Formula & System & Method & Result \\
\hline
Li + Cr system (two neutral atoms in free space) & lowest electronic state found, spin-unrestricted & scalar-relativistic r2SCAN & mean-square total spin ⟨S²⟩ at a distance of 2.2 Å 8.92 \\
Fe + Xe system (two neutral atoms in free space) & lowest electronic state found, spin-unrestricted & scalar-relativistic r2SCAN & mean-square total spin ⟨S²⟩ at a distance of 1.3 Å 2.01; mean-square total spin ⟨S²⟩ at a distance of 1.4 Å 2.01; mean-square total spin ⟨S²⟩ at a distance of 1.5 Å 2.01; mean-square total spin ⟨S²⟩ at a distance of 1.6 Å 2.01; mean-square total spin ⟨S²⟩ at a distance of 1.8 Å 2.03; mean-square total spin ⟨S²⟩ at a distance of 2 Å 6.02 \\
system of two uncharged Rh atoms in free space & lowest electronic state found, spin-unrestricted & scalar-relativistic r2SCAN & mean-square total spin ⟨S²⟩ at a distance of 1.4 Å 2.01; mean-square total spin ⟨S²⟩ at a distance of 1.5 Å 2.01; mean-square total spin ⟨S²⟩ at a distance of 1.6 Å 2.01; mean-square total spin ⟨S²⟩ at a distance of 1.8 Å 2.01; mean-square total spin ⟨S²⟩ at a distance of 2 Å 6.03; mean-square total spin ⟨S²⟩ at a distance of 2.2 Å 6.04 \\
Ar + As system (two neutral atoms in free space) & lowest electronic state found, spin-unrestricted & scalar-relativistic r2SCAN & mean-square total spin ⟨S²⟩ at a distance of 1.8 Å 0.76; mean-square total spin ⟨S²⟩ at a distance of 2 Å 0.76; mean-square total spin ⟨S²⟩ at a distance of 2.2 Å 0.76; mean-square total spin ⟨S²⟩ at a distance of 2.4 Å 3.75; mean-square total spin ⟨S²⟩ at a distance of 2.6 Å 3.75; mean-square total spin ⟨S²⟩ at a distance of 2.8 Å 3.75 \\
V + Kr system (two neutral atoms in free space) & lowest electronic state found, spin-unrestricted & scalar-relativistic r2SCAN & mean-square total spin ⟨S²⟩ at a distance of 2 Å 8.75; mean-square total spin ⟨S²⟩ at a distance of 2.2 Å 8.75; mean-square total spin ⟨S²⟩ at a distance of 2.4 Å 8.75; mean-square total spin ⟨S²⟩ at a distance of 2.6 Å 8.75; mean-square total spin ⟨S²⟩ at a distance of 2.8 Å 8.75; mean-square total spin ⟨S²⟩ at a distance of 3 Å 8.75 \\
an isolated pair of neutral K and Ru atoms & lowest electronic state found, spin-unrestricted & scalar-relativistic r2SCAN & mean-square total spin ⟨S²⟩ at a distance of 0.25 Å 3.78; mean-square total spin ⟨S²⟩ at a distance of 0.3 Å 3.77; mean-square total spin ⟨S²⟩ at a distance of 0.35 Å 3.82; mean-square total spin ⟨S²⟩ at a distance of 0.4 Å 0.76; mean-square total spin ⟨S²⟩ at a distance of 0.45 Å 0.76; mean-square total spin ⟨S²⟩ at a distance of 0.5 Å 0.75 \\
Sb + Pb system (two neutral atoms in free space) & lowest electronic state found, spin-unrestricted & scalar-relativistic r2SCAN & mean-square total spin ⟨S²⟩ at a distance of 0.9 Å 1.29; mean-square total spin ⟨S²⟩ at a distance of 1 Å 0.76; mean-square total spin ⟨S²⟩ at a distance of 1.1 Å 0.75; mean-square total spin ⟨S²⟩ at a distance of 1.2 Å 0.75; mean-square total spin ⟨S²⟩ at a distance of 1.3 Å 0.75; mean-square total spin ⟨S²⟩ at a distance of 1.4 Å 0.75 \\
As + La system (two neutral atoms in free space) & lowest electronic state found, spin-unrestricted & scalar-relativistic r2SCAN & mean-square total spin ⟨S²⟩ at a distance of 0.3 Å 2.01; mean-square total spin ⟨S²⟩ at a distance of 0.35 Å 2.01; mean-square total spin ⟨S²⟩ at a distance of 0.4 Å 0.00; mean-square total spin ⟨S²⟩ at a distance of 0.45 Å 0.00; mean-square total spin ⟨S²⟩ at a distance of 0.5 Å 2.00; mean-square total spin ⟨S²⟩ at a distance of 0.6 Å 12.01 \\